First-principles data

r²SCAN+rVV10 predicts that an adatom of Li on free-standing monolayer 2H-MoTe2 (remark: not checked against measurements) has a formation energy when neutral (from bcc Li) of 0.05 eV. HSE predicts that free-standing 2H-phase MoS₂ monolayer with one S atom replaced by NH₃ (remark: the same atoms are lower as another defect; a lower bound, as the guest's own compounds aren't counted; not checked against measurements) has a formation energy when neutral (Mo-rich, with N from N2 gas and H from H2 gas) of 0.36 eV and a formation energy when neutral (S-rich, with N from N2 gas and H from H2 gas) of 1.82 eV. r²SCAN+rVV10 gives Ga on In's site in free-standing monolayer InSe (remark: a lower bound, as the guest's own compounds aren't counted; not checked against measurements) a formation energy when neutral (In-rich, with Ga from solid Ga) of 0.03 eV and a formation energy when neutral (Se-rich, with Ga from solid Ga) of -1.17 eV. r²SCAN+rVV10 predicts that an isolated O adatom on a freestanding 2H-phase WSe₂ monolayer biaxially stretched by 4% (remark: the same atoms are lower as another defect; not checked against measurements) has a formation energy when neutral (from O2 gas) of 0.34 eV. HSE gives W on S's site in free-standing monolayer WS2 (2H) under 2% biaxial tension (remark: not checked against measurements) a formation energy when neutral (from bcc W and α-S) of 6.88 eV, a formation energy when neutral (W-rich) of 5.53 eV and a formation energy when neutral (S-rich) of 9.59 eV. HSE gives Li_i (intralayer) in free-standing monolayer 2H-MoSe₂ (remark: the same atoms are lower as another defect; not checked against measurements) a formation energy when neutral (from bcc Li) of 2.64 eV. HSE gives N substitutional at the S site of freestanding single-layer 1T-ZrS₂ (remark: depends on the cell's size; a lower bound, as the guest's own compounds aren't counted; not checked against measurements) a formation energy when neutral (Zr-rich, with N from N2 gas) of -0.40 eV and a formation energy when neutral (S-rich, with N from N2 gas) of 2.25 eV. r²SCAN+rVV10 gives O replacing one S atom in isolated 1L puckered SnS (remark: depends on the cell's size; a lower bound, as the guest's own compounds aren't counted; not checked against measurements) a formation energy when neutral (Sn-rich, with O from O2 gas) of -2.20 eV and a formation energy when neutral (S-rich, with O from O2 gas) of -1.43 eV. HSE gives an adatom of Hf on free-standing monolayer 1T-PtSe2 (remark: the same atoms are lower as another defect; a hybrid suits the metal reservoir poorly; not checked against measurements) a formation energy when neutral (from hcp Hf) of -0.18 eV. r²SCAN+rVV10 gives Cl atom adsorbed on the surface of a freestanding 1T-ZrSe₂ monolayer (remark: depends on the cell's size; not checked against measurements) a formation energy when neutral (from Cl2 gas) of -0.13 eV. rev-vdW-DF2 predicts that N-site I substitutional in a freestanding hexagonal BN sheet (remark: not checked against measurements) has a formation energy when neutral (from solid I and N2 gas) of 5.88 eV. rev-vdW-DF2 gives substrate-free 1L 2H-WTe₂ with one Au adatom (remark: not checked against measurements) a formation energy when neutral (from fcc Au) of 2.17 eV. rev-vdW-DF2 gives Ge_Ga point defect in suspended monolayer GaTe (remark: a lower bound, as the guest's own compounds aren't counted; not checked against measurements) a formation energy when neutral (Ga-rich, with Ge from diamond-structure Ge) of 1.25 eV and a formation energy when neutral (Te-rich, with Ge from diamond-structure Ge) of 0.68 eV. HSE gives N substitutional at the S site of freestanding single-layer 1T-SnS₂ (remark: not checked against measurements) a formation energy when neutral (from N2 gas and α-S) of 3.00 eV. HSE gives Zr substitutional at the Hf site of freestanding single-layer 1T-HfS₂ (remark: not checked against measurements) a formation energy when neutral (from hcp Zr and hcp Hf) of 0.03 eV.